transition-state theory on HSE06-D3(BJ)//r2SCAN+rVV10 run on amorphous SiO2 with 4.1 OH/nm², Hf(NO3)4 adsorbed on a full inhibitor layer of (dimethylamino)trimethylsilane (bound by SiMe3(NMe2) + H* → SiC3H9* + C2H7N; 2.8 per nm²), 1.45 nm² cell (remark: not checked against measurements; one patch of a glass that a learned potential made; the slab has a lower form; with estimated vibrations) finished: Arrhenius activation energy of molecular desorption (250 °C) = 0.54 eV, log10 of the rate constant of molecular desorption in s⁻¹ (150 °C) = 11.2, log10 of the rate constant of molecular desorption in s⁻¹ (250 °C) = 12.4
transition-state theory on HSE06-D3(BJ)//r2SCAN+rVV10 run on amorphous Si3N4 with 4.3 NH2 and 4.3 NH per nm², bis(cyclopentadienyl)dimethylhafnium adsorbed, 1.16 nm² cell (remark: not checked against measurements; one patch of a glass that a learned potential made; the slab has a lower form) finished: Arrhenius activation energy of molecular desorption (250 °C) = 0.87 eV, log10 of the rate constant of molecular desorption in s⁻¹ (150 °C) = 7.3, log10 of the rate constant of molecular desorption in s⁻¹ (250 °C) = 9.3, log10 of the rate constant of molecular desorption in s⁻¹ (350 °C) = 10.6, log10 of the rate constant of molecular desorption in s⁻¹ (450 °C) = 11.6